Compound, Space group, System, Method, Remark, Result
diamond cubic Si, "Fd-3m, #227", "complex of substitutional In and substitutional Te, energetically preferred configuration in each charge state", DD-r2SCAN, -, "relaxation volume of the defect with charge +1, electron chemical potential at the VBM 24.0 Å³; V_rel (q = +1, E_F = CBM) 21.3 Å³; dE_f/dε_∥ ((001) biaxial strain, tension positive, charge state +1, E_F = E_VBM) -188 meV/%; rate of change of the formation energy with uniaxial-stress tensile strain along [110], q = +1, Fermi energy at the valence band edge, lowest value over orientations -95 meV/%; maximum strain derivative of the defect formation energy over orientations, uniaxial tension along [110], charge state +1, Fermi level at the VBM -81 meV/%"
pristine (100) facet of Cu, -, "ordered monolayer of the thiol C6HF5S (R-SH → RS* + ½ H2, R = pentafluorophenyl), packing density 2.63 molecules/nm², 1 per supercell", BEEF-vdW on rev-vdW-DF2 geometries, not checked against measurements, bare-surface work function Φ_0 4.74 eV
zircon (ZrSiO4), -, "complex of F at the O position and P at the Si position, net charge +1, electron spin 1/2, roughly Cs local symmetry", hybrid DFT (HSE06), this charge is never the stable one, total spin-up minus spin-down population of the F atoms 0.00 electrons; total spin-up minus spin-down population of the O atoms 0.45 electrons; total spin-up minus spin-down population of the P atoms 0.50 electrons; total spin-up minus spin-down population of the Si atoms 0.02 electrons; total spin-up minus spin-down population of the Zr atoms 0.03 electrons
fluorinated (-111) surface of monoclinic HfO2 with 18.3 F atoms per nm², -, "ligand transfer F* + SiF2Cl2 → Cl* + SiF3Cl, which hands Cl to a top Hf atom (originally bonded to 5 F and 3 O), 1.31 nm² surface cell", r2SCAN+rVV10, "not checked against measurements; other bonds change too; the product has a lower form; the starting site has a lower form; the surface is metastable, as it has a lower form", "E_rxn, isolated reactants to isolated products 0.73 eV; product desorption energy 0.85 eV"
cubic GaAs, -, "complex of a missing As atom and a H interstitial defect, total magnetization (μB): 1 for q = +1, 0 for q = 0", hybrid DFT (HSE06), "one charge is never the lowest (negative U); one vibration describes it poorly; such barriers missed their lab check, and real ones can be far lower", "E_b,n (classical, CC diagram, q = +1 before capture) 0.17 eV"
added Be atom in a-W2C, -, "geometry-optimized from the largest cavities, site average", DFT (r2SCAN), this method missed its lab check; a learned potential made the glass; the glass settled further at some sites; single hops understate the barrier to diffusion, minimum single-hop barrier 1.48 eV; solution energy at the easiest hop's saddle against bulk Be 1.19 eV
RuAl, "Pm-3m, #221", "Sb at the Al position, chemical potentials bounded by the elemental phases or spontaneous vacancy formation, competing compounds not considered", DFT (r2SCAN), not checked against measurements, "solution energy of Sb under Ru-rich conditions, relative to bulk Sb -0.41 eV; solution energy of Sb under Al-rich conditions, relative to bulk Sb 1.02 eV"
"H atom transfer from adsorbed CH2 to the Al-terminated Ni2Al3(10-11) surface, leaving CH*", -, -, optB88-vdW//rev-vdW-DF2, the same calculation in rev-vdW-DF2 missed its lab check, "E_TS − E_IS, with the adsorbed reactant as initial state 1.27 eV"
interstitial hydrogen near the SiO2/Si(001) heterointerface, -, "interface 1, 0.5 Å deep in Si, 1 bonded O neighbours when charged +1, 1 bonded Si when charged -1", hybrid DFT (HSE06), one site in one model; this method missed its lab check, "one third of the trace of the 29Si hyperfine tensor A, atom with the most spin, charge state 0 -243.3 MHz"
amorphous In-Ga-Zn oxide (In:Ga:Zn = 3:2:1), -, "Ga atom (bonded to 4 O; 2.95 Å from the defect) at an O vacancy (charge +2; the missing O was bonded to 1 In and 2 Ga; nearest metals Ga at 1.7 Å, In at 2.4 Å, Ga at 2.9 Å, Ga at 3.0 Å and In at 3.4 Å)", DFT (r2SCAN), such values missed their lab check; a learned potential made the glass; includes a lasting rearrangement of the glass, C_Q(⁷¹Ga) 19.4 MHz; EFG asymmetry parameter η 0.35
α-cristobalite SiO2(101) slab terminated by 2.4 Me3SiO and 2.4 OH groups per nm² of surface, -, "C atom (in a molecule with no bond to the surface; bonded to 3 H and C; C-C 1.54 Å; one of 5 alike) of intact adsorbed 2,2,6,6-tetramethyl-3,5-heptanedione (enol), surface coverage 0.61 nm⁻²", r2SCAN on r2SCAN+rVV10 geometries, one of several forms of this termination, "C Bader charge (ground state) 0.03 e; final-state Bader charge of C, including the core-hole charge -1.08 e; adsorbate Bader electron gain in the core-hole state (overstates charge transfer) 0.05; max–min spread in initial-state C 1s chemical shifts among like atoms 0.23 eV"
"ZrN(100) surface carrying 19.1 adsorbed hydrogen atoms per nm², with no adsorbates beforehand", -, "reaction H(g) → H(surface), 0.84 nm² surface cell", rev-vdW-DF2//r2SCAN+rVV10, "not checked against measurements; a rebuilt layer, which a real surface needn't reach", mean reaction energy between zero coverage and this coverage -2.45 eV
a-Al2O3 between two TiN(001) contacts (5.2 extra O/nm²), -, "Al on N's site (2.1 Å into the amorphous Al2O3 from the electrode's outer plane; nearest its centre are Al at 0.0 Å, O at 1.9 Å and O at 1.9 Å) in a stack", PBEsol on r2SCAN geometries, "atoms' shifts narrowly missed their lab check; one small model of the interface; the stack has a lower, rebuilt form; includes a wider rearrangement of the stack; atoms move off their sites", initial-state Al 2p BE shift due to the defect for the atom with the 3rd highest of 3 distinct values 2.8 Å from its center 0.34 eV; defect-induced initial-state Al 2p binding-energy shift for one atom 2.8 Å from the defect center (2nd highest value among 3 site types at that distance) 0.53 eV; initial-state Al 2p core-level shift (CLS) in binding energy due to the defect for a single atom at 2.8 Å from its centre (highest in value of 3 inequivalent sites there) 1.10 eV; defect-induced initial-state Al 2p core-level shift for one atom 3.0 Å from the defect center 0.05 eV; defect-induced initial-state O 1s core-level shift for one atom 3.1 Å from the defect center 0.30 eV; defect-induced initial-state Ti 2p core-level shift for one atom 3.1 Å from the defect center -0.12 eV
4H-SiC, "P63mc, #186", "complex of As at the Si position and F at the C position, 4H polytype, charge 0, on the Si site with 4 C at 1.89 to 1.90 Å and the C site with 4 Si at 1.89 Å, atom: C with 3 Si at 1.86 to 1.90 Å and 1 As at 2.00 Å, 2.0 Å from the defect", DFT (r2SCAN), -, net Bader charge on C in the ground state -2.30 e; change in C Bader charge relative to the perfect crystal 0.43 e
SnCl4 + BBr3 → SnBrCl3 + BBr2Cl ligand-exchange transition state in the gas phase, -, on the singlet potential energy surface, ωB97X-D3(BJ), -, Sn-Cl distance (breaking bond) 2.50 angstrom; order of the breaking tin-chlorine bond from Mayer analysis 0.60; B-Br distance (breaking bond) 2.08 angstrom; order of the breaking boron-bromine bond from Mayer analysis 0.87; interatomic distance R(Sn-Br) of the incipient bond 2.68 angstrom; Mayer's bond order for the nascent tin-bromine bond 0.59
bare MgO (100) substrate, -, "C atom (bonded to 3 H and N; one of 8 alike) of intact adsorbed Zr(NMe2)4, surface coverage 0.71 nm⁻²", r2SCAN on r2SCAN+rVV10 geometries, -, "C Bader charge (ground state) 0.39 e; final-state Bader charge of C, including the core-hole charge -0.77 e; adsorbate Bader electron gain in the core-hole state (overstates charge transfer) 0.11; max–min spread in initial-state C 1s chemical shifts among like atoms 0.51 eV"
aqueous [Hg(CH2N5)2(H2O)2], -, "distorted seesaw, singlet, ligand bound by 2 ring N; ligand, in any protonation state: 5-aminotetrazolate", ωB97M-V/SMD//B3LYP-D4 with no outer waters, -, IAO charge on Hg 1.36 e; mean intrinsic atomic orbital charge per 5-aminotetrazolate ligand -0.68 e; mean q_IAO per H₂O ligand 0.00 e; IAO charge on the most positive H 0.418 e
amorphous In2O3, -, "O atom (bonded to 4 In; 3.46 Å from the defect) at an O vacancy holding one H (charge +1; as H on metal; the missing O was bonded to 3 In; nearest metals In at 2.1 Å, In at 2.2 Å, In at 2.3 Å, In at 3.1 Å and In at 3.2 Å)", DFT (r2SCAN), "not checked against measurements; a learned potential made the glass; without the cell's charged background, about 0.2 eV higher per unit of positive charge; with the core hole its sign may differ", "O 1s binding energy shift in the initial-state approximation, relative to the O mean in the pristine film 0.23 eV; ΔE_B(O 1s, initial state) with respect to the same site in the defect-free cell 0.06 eV"
NbAl3, I4/mmm, "Ag on Nb's site, rich limits set by the pure elements or spontaneous vacancies, ignoring other compounds", RPBE on r2SCAN geometries, not checked against measurements, "solution energy of Ag under Nb-rich conditions, relative to bulk Ag 2.38 eV; solution energy of Ag under Al-rich conditions, relative to bulk Ag 0.71 eV"
reaction Ir(hfac)(CO)2* → Ir(hfac)(CO)* + CO* on Ir(111) precovered with 1.2 hfac per nm², -, "1.61 nm² cell, hfac: hexafluoroacetylacetonate", optB88-vdW//rev-vdW-DF2, the same calculation in rev-vdW-DF2 missed its lab check on clean surfaces' barriers, "E_TS − E_IS, with the adsorbed reactant as initial state 0.40 eV; E_TS − E(gas-phase reactant) -2.65 eV; change in apparent activation energy relative to the clean surface, both measured from the gas phase -0.10 eV"
Ruddlesden-Popper Ca4Hf3O10, -, "(001) film at 0% biaxial strain, space group P21/c, the ideal Ruddlesden-Popper cell's axes a ≤ b, single domain at 0 K and fixed strain", DFT (PBEsol), not checked against measurements; the Ruddlesden-Popper cell can't hold tilts that may lower it, "effective out-of-plane k value over ±1 MV/cm 23.9; induced out-of-plane polarisation at a field of 1 MV/cm 2.03 μC cm⁻²; ESD (1 MV/cm, field normal to film) 1.01 J/cm³"
CuInP2Se6 monolayer with the CuInP2S6 prototype structure, -, "ε_xx = ε_yy = -2%, uniform P → −P switching in a fixed cell", DFT (PBEsol), not checked against measurements, polarization reversal barrier 15.43 meV per 10-atom cell
"amorphous mixed oxide of indium, gallium and zinc in the atomic proportions 1:4:1", -, "In atom (with a share of the trapped electrons; neighbours O at 2.10, 2.14, 2.21 and 2.57 Å; nearest metal Ga at 2.67 Å; 1.56 Å from the defect) at an O vacancy with one H 2.0 Å away (charge -1; as H on metal; the missing O was bonded to 1 In and 2 Ga; the metals nearest to the vacant site are Ga at 1.5 Å, In at 1.6 Å, Ga at 2.3 Å, Ga at 3.3 Å and Zn at 3.6 Å)", DFT (r2SCAN), "such values missed their lab check, which had only other elements; a learned potential made the glass; metals trap two of the electrons, and in HSE06 such forms are almost never as stable as charge +1", ¹¹⁵In quadrupolar coupling constant C_Q -292 MHz; EFG asymmetry parameter η 0.45
Ta4N5, "I4/m, #87", migration of the In interstitial, DFT (r2SCAN), -, net Bader charge of the In atom in the transition state 1.74 e; transition-state indium magnetic moment 0 μ_B; relaxation volume at the saddle point 18.5 Å³; minimum In-N distance at the transition state 2.20 angstrom
a single Pt adatom on Pt(111) with a quarter monolayer of N, -, -, transition-state theory on PBEsol with r2SCAN+rVV10's prefactor, not checked against measurements; the added element's arrangement is assumed, k_hop per path along the easiest direction (T = 25 °C) 30000 s⁻¹; k_hop per path along the easiest direction (T = 100 °C) 1.2e+06 s⁻¹; k_hop per path along the easiest direction (T = 250 °C) 8.6e+07 s⁻¹; k_hop per path along the easiest direction (T = 400 °C) 9e+08 s⁻¹
"hydroxylated hexagonal La2O3(0001), with 10.0 OH per nm²", -, "band of the bend of OH bonded to Hf and La (mixed with the bend of OH bonded to three La; one mode per cell) at the reacting site after the step O-HfCl3* + H2O → O-HfCl2(OH)* + HCl (earlier: HfCl4 binds at O-H and loses Cl as HCl), 1.2 nm² cell", DFT (PBEsol), "not checked against measurements; one of several forms of this termination; the product may have lower forms; less sure, as it couples to atoms that were held", IR band intensity per simulation cell (electric field along the surface normal) 10 km/mol
cassiterite (SnO2), -, "Ir at the Sn position, total magnetization (μB): 1 for q = +2, 2 for q = +1", HISS, -, mass-weighted atomic displacement between the relaxed +2 and +1 charge states 1.64 amu^½ Å; peak atomic displacement for the +2/+1 charge-state pair 0.09 angstrom
transition state of the gas-phase protolysis Pt(MeCp)(CH3)3 + CH3SH → Pt(CH3S)(CH3)3 + MeCpH, -, singlet path; MeCpH: 1-methylcyclopentadiene, ωB97X-D3(BJ), -, Pt-C distance (breaking bond) 2.45 angstrom; order of the breaking platinum-carbon bond from Mayer analysis 0.64; H-S distance (breaking bond) 1.67 angstrom; order of the breaking hydrogen-sulfur bond from Mayer analysis 0.46; interatomic distance R(Pt-S) of the incipient bond 2.39 angstrom; Mayer's bond order for the nascent platinum-sulfur bond 0.61
adsorbate-free β-Ga2O3(010), -, "etch step *OH + *OH → *O + H2O(g) (H2O forming from OH and a neighbouring OH; once the site has reacted with 2 HF), 1.37 nm² surface cell", RPBE//r2SCAN+rVV10, "not checked against measurements; a better way to the gas may need less; the product is barely a minimum; the surface is metastable, as it has a lower form", desorption energy of the gas-phase product 0.55 eV
aqueous-phase reaction of HF2⁻/NH4⁺ with the low-k OSG model cluster Si(CH3)(OH)2–OSi(OH)3 that breaks the Si–O bond, -, "3 additional explicit water molecules, 1 M preassociated etchant, associative pathway", ωB97M-V/SMD//B3LYP-D4, this method missed its lab check, ΔE_el(separated reactants → reactant complex) -74.5 kJ/mol; electronic energy of TS1 (Si–F bond formation and 2 H transfers) relative to the separated reactants -24.3 kJ/mol; ΔE_el (separated reactants → INT1 adduct) -57.8 kJ/mol; electronic energy of TS2 (H transfer) relative to the separated reactants -22.6 kJ/mol; ΔE_el(separated reactants → adduct IM2) -45.7 kJ/mol; electronic energy of the third saddle point (H transfer) relative to the separated-reactant limit -31.5 kJ/mol
bare AlN (10-10) substrate, -, "C atom (in C4H12N2Sn; bonded to 3 H and N; C-N 1.47 Å; one of 2 alike) of reacted Sn(NMe2)4 (split into C4H12N2Sn (on Al and N), C2H6N (on Al and N) and C2H6N (on Al)), surface coverage 0.59 nm⁻²", r2SCAN+rVV10, other products may be lower, shortest C–H bond 1.09 angstrom; maximum C–H bond length 1.10 angstrom; height z (z = 0 at the top heavy atom of the adsorbate-free surface) 2.9 angstrom
amorphous In-Ga oxide (In:Ga = 2:1), -, "O atom (bonded to 3 In and 1 Ga; 2.77 Å from the defect) at interstitial H (charge -1; as H on metal; nearest metals In at 1.7 Å, In at 2.7 Å, In at 2.9 Å, In at 3.3 Å and In at 3.4 Å)", LAK on r2SCAN geometries, such values missed their lab check; a learned potential made the glass; usually not the lowest form at this charge; includes a lasting rearrangement of the glass, C_Q (e²qQ/h) of ¹⁷O 2.34 MHz